Computed values

Calculations on Cu1 In2 Pd4 Y1 (R-3m) with DFT (r2SCAN) yield an yttrium electric field gradient (Vzz) of -2.80 ×10²¹ V/m², an Y-site field-gradient asymmetry parameter of 0.00, a copper electric field gradient (Vzz) of -0.55 ×10²¹ V/m², a Cu-site field-gradient asymmetry parameter of 0.00, a Cu quadrupolar coupling constant CQ (absolute value) of 2.91 MHz and a Cu NQR frequency ν_NQR (highest line) of 1.45 MHz.

With DFT (r2SCAN), we obtain for B3 Cr5 (I4/mcm) a chromium 3d density of states at the Fermi energy per eV per chromium atom of 1.05 and a boron 2p density of states at the Fermi energy per eV per boron atom of 0.081.